DFT results

Within DFT (r2SCAN), Pr2(C2O4)(HPO3)2·4H2O (space group P-1) is found to have an average net Bader charge per Pr atom of 2.37 e, an average net Bader charge per H atom of 0.39 e, an average net Bader charge per C atom of 1.76 e, an average net Bader charge per P atom of 3.67 e and an average net Bader charge per O atom of -1.39 e.
ordered Cs0.75K0.25F (space group Cmmm) was studied in DFT (r2SCAN), where its average net Bader charge per Cs atom equals 0.89 e, its average net Bader charge per K atom equals 0.89 e and its average net Bader charge per F atom equals -0.89 e.
Fr2BiInI6 (space group Fm-3m) was studied in r2SCAN+rVV10, where its average net Bader charge per Fr atom equals 0.87 e, its average net Bader charge per Bi atom equals 1.07 e, its average net Bader charge per In atom equals 0.72 e and its average net Bader charge per I atom equals -0.59 e.
Within DFT (r2SCAN), Hf5NbZn4 (space group P4/mmm) is found to have an average net Bader charge per Hf atom of 0.98 e, an average net Bader charge per Nb atom of -0.63 e and an average net Bader charge per Zn atom of -1.07 e.
Within DFT (r2SCAN), Nb4Pd (space group C2/m) is found to have an average net Bader charge per Nb atom of 0.26 e and an average net Bader charge per Pd atom of -1.04 e.
Within DFT (r2SCAN), CaCuN (space group P4/mmm) is found to have an average net Bader charge per Ca atom of 1.45 e, an average net Bader charge per Cu atom of 0.17 e and an average net Bader charge per N atom of -1.62 e.
ScAlWO6 (space group P-31c) was studied in DFT (r2SCAN), where its average net Bader charge per Sc atom equals 2.21 e, its average net Bader charge per Al atom equals 2.59 e, its average net Bader charge per W atom equals 3.17 e and its average net Bader charge per O atom equals -1.33 e.
Within DFT (r2SCAN), NiCu2Au8 (space group C2/m) is found to have an average net Bader charge per Ni atom of 0.39 e, an average net Bader charge per Cu atom of 0.41 e and an average net Bader charge per Au atom of -0.15 e.
CdS (space group P63mc) was studied in r2SCAN+rVV10, where its average net Bader charge per Cd atom equals 0.94 e and its average net Bader charge per S atom equals -0.94 e.
Within DFT (r2SCAN), Sr6MgSi2 (space group Immm) is found to have an average net Bader charge per Sr atom of 1.11 e, an average net Bader charge per Mg atom of -1.98 e and an average net Bader charge per Si atom of -1.99 e.
Within DFT (r2SCAN), RbUO2(NO3)3 (space group R-3c) is found to have an average net Bader charge per Rb atom of 0.92 e, an average net Bader charge per U atom of 3.05 e, an average net Bader charge per N atom of 0.89 e and an average net Bader charge per O atom of -0.60 e.
Li4BaAg2 (space group P4_2/mnm) was studied in DFT (r2SCAN), where its average net Bader charge per Li atom equals 0.85 e, its average net Bader charge per Ba atom equals 1.13 e and its average net Bader charge per Ag atom equals -2.26 e.
YFe (space group R-3m) was studied in r2SCAN+rVV10, where its average net Bader charge per Y atom equals 1.24 e and its average net Bader charge per Fe atom equals -1.24 e.
Within DFT (r2SCAN), RbBaPdF6 (space group Imma) is found to have an average net Bader charge per Rb atom of 0.93 e, an average net Bader charge per Ba atom of 1.73 e, an average net Bader charge per Pd atom of 1.59 e and an average net Bader charge per F atom of -0.71 e.
Within r2SCAN+U+rVV10, RbCoMnCl6 (space group P1) is found to have an average net Bader charge per Rb atom of 0.89 e, an average net Bader charge per Co atom of 1.28 e, an average net Bader charge per Mn atom of 1.62 e and an average net Bader charge per Cl atom of -0.63 e.
AgGaSn (space group Cm) was studied in DFT (r2SCAN), where its average net Bader charge per Ag atom equals -0.21 e, its average net Bader charge per Ga atom equals 0.03 e and its average net Bader charge per Sn atom equals 0.18 e.
Ca2AlTaO6 (space group C2/m) was studied in DFT (r2SCAN), where its average net Bader charge per Ca atom equals 1.61 e, its average net Bader charge per Al atom equals 2.60 e, its average net Bader charge per Ta atom equals 2.99 e and its average net Bader charge per O atom equals -1.47 e.
Within r2SCAN+U, HgPuRuO6 (space group C2/c) is found to have an average net Bader charge per Hg atom of 1.20 e, an average net Bader charge per Pu atom of 2.61 e, an average net Bader charge per Ru atom of 2.09 e and an average net Bader charge per O atom of -0.98 e.
SrSiF6 (space group R-3) was studied in DFT (r2SCAN), where its average net Bader charge per Sr atom equals 1.78 e, its average net Bader charge per Si atom equals 3.42 e and its average net Bader charge per F atom equals -0.87 e.
MnGe2F6 (space group P21/c) was studied in r2SCAN+U, where its average net Bader charge per Mn atom equals 1.68 e, its average net Bader charge per Ge atom equals 1.50 e and its average net Bader charge per F atom equals -0.78 e.
Within DFT (r2SCAN), SrPdZnGa2 (space group I-4m2) is found to have an average net Bader charge per Sr atom of 1.40 e, an average net Bader charge per Pd atom of -0.84 e, an average net Bader charge per Zn atom of -0.15 e and an average net Bader charge per Ga atom of -0.21 e.
Within r2SCAN+rVV10, HfSnS3 (space group Pnma) is found to have an average net Bader charge per Hf atom of 2.24 e, an average net Bader charge per Sn atom of 1.09 e and an average net Bader charge per S atom of -1.11 e.
Ti3Rh6Al (space group P2_1/m) was studied in DFT (r2SCAN), where its average net Bader charge per Ti atom equals 1.51 e, its average net Bader charge per Rh atom equals -1.09 e and its average net Bader charge per Al atom equals 1.98 e.
Mg8GaAl2 (space group Immm) was studied in DFT (r2SCAN), where its average net Bader charge per Mg atom equals 1.35 e, its average net Bader charge per Ga atom equals -3.34 e and its average net Bader charge per Al atom equals -3.75 e.